Formula  Case  Theory  Remark  Energy of mixing from Bi2Te2Se and Bi2Te2S as such sheets [meV/atom]
Bi6 S1 Se2 Te6  nanosheet  GGA-PBE  doubtful: the cell and its end members may not have kept one structure  2.211
Bi6 S2 Se1 Te6  nanosheet  DFT-LDA  doubtful: it includes the strain energy of another functional's geometry  2.742